First-principles data

Experimentally, undoped SiC (2H, P63mc) has a band gap of 3.33 eV (indirect). According to DFT-HSE06, Be_Si in wurtzite SiC (on 1 of 24 sublattice sites) has a calculated widest gap near the Fermi level of 2.910 eV and a calculated gap between filled and empty levels of 0.000 eV.